Simulation summary

Mg2CdZnO4 (R3m) by SevenNet-l3i5 (machine-learned potential) → heat of formation -1.90 eV atom⁻¹